DFT results

Calculations on copper vanadium oxide (Cu2V4O11) (space group C2/m, monoclinic) with r²SCAN yield a magnetic moment of 0.00 μB/atom.